DFT results

crystal; system; method; remark; ¹⁷O quadrupolar coupling constant C_Q [MHz]
amorphous InGaZnO4 (cooled at 270 K/ps); "O atom (bonded to 1 In and 3 Zn; 2.47 Å from the defect) at interstitial H (charge -1; as H on metal; nearest metals Ga at 1.7 Å, Zn at 1.8 Å, Zn at 2.6 Å, In at 3.0 Å and Ga at 3.1 Å)"; LAK on r2SCAN geometries; "such values missed their lab check; a learned potential made the glass; usually not the lowest form at this charge"; -2.19